Crystal; Case; Method; Remark; Initial-state contribution to the O 1s binding energy shift from the average over O atoms in the defect-free film [eV]; Initial-state O 1s core-level binding energy shift relative to the same atom in the defect-free structure [eV]
low-density amorphous structure of InGaZnO4 at 4.75 grams per cubic centimetre; "O atom (bonded to 2 In and 1 Ga; 3.32 Å from the defect) at an O vacancy (charge +2; the missing O was bonded to 1 In and 2 Ga; nearest metals Ga at 1.9 Å, Ga at 2.0 Å, In at 2.4 Å, Ga at 3.3 Å and Ga at 3.5 Å)"; r²SCAN; "not checked against measurements; a learned potential made the glass; without the cell's charged background, about 0.2 eV higher per unit of positive charge; with the core hole its sign may differ"; 0.32; 0.18